otherwise clean Si(001)-2×1, reaction Al(CH3)2* → AlCH3* + CH3* (decomposition of an adsorbed fragment; the group's CH3 moves to a surface Si atom that is three or more bonds from its site, and its Al atom bonds to a surface Si atom that is two bonds from its site) at the two atoms of one dimer (Si-Al(CH3)2 and Si-CH3), 2.36 nm² cell by transition-state theory on r2SCAN+rVV10 (remark: this method missed its lab check on barriers; a state with two lone dangling bonds may have a lower, spin-polarized form; the reference surface relaxed to a lower form) => log10 of the rate constant of crossing the barrier in s⁻¹ (400 °C) 10.6, log10 of the rate constant of crossing the barrier in s⁻¹ (600 °C) 10.9, log10 of the rate constant of crossing the barrier in s⁻¹ (800 °C) 11.1, log10 of the rate constant of crossing the barrier in s⁻¹ (1000 °C) 11.3
α-cristobalite SiO₂(101) with 2.4 –OSiMe3 and 2.4 OH per square nanometre, reaction O-H* + ZnEt2 → O-ZnEt* + C2H6 (first ligand exchange), periodic cell with a 1.63 nm² cross section by transition-state theory on HSE06-D3(BJ)//r2SCAN+rVV10 (remark: r2SCAN+rVV10 missed its lab check on barriers) => log10 of the rate constant of crossing the barrier in s⁻¹ (from the adsorbed state, 300 °C) 4.9, log10 of the rate constant of crossing the barrier in s⁻¹ (from the adsorbed state, 400 °C) 5.9
otherwise clean Si0.5Ge0.5(001)-2×1, strained to the lattice of Si (−2.0%), reaction GeH2* → GeH* + H* (decomposition of an adsorbed fragment; the group's H moves to a surface Si atom that is two bonds from its site) bridging the two atoms of one dimer (Si and Si), 2.36 nm² cell by transition-state theory on HSE06-D3(BJ)//r2SCAN+rVV10 (remark: r2SCAN+rVV10 missed its lab check on barriers; one random arrangement of the alloy; the path was followed in a higher electronic state) => log10 of the rate constant of crossing the barrier in s⁻¹ (400 °C) 6.8
α-Al₂O₃(0001) hydroxylated to 15.3 bridging OH/nm², reaction O-H* + O-Zn(OH)* → (O)2Zn* + H2O (condensation; following O-H* + ZnMe2 → O-ZnMe* + CH4 and then O-ZnMe* + H2O → O-Zn(OH)* + CH4; the grafted Zn is bonded to one O and two OH of the surface), periodic cell with a 1.37 nm² cross section by transition-state theory on rev-vdW-DF2//r2SCAN+rVV10 (remark: not checked against measurements; the products lie above the transition state) => log10 of the rate constant of crossing the barrier in s⁻¹ (100 °C) -0.3, log10 of the rate constant of crossing the barrier in s⁻¹ (200 °C) 2.2, log10 of the rate constant of crossing the barrier in s⁻¹ (300 °C) 3.8, log10 of the rate constant of crossing the barrier in s⁻¹ (400 °C) 5.0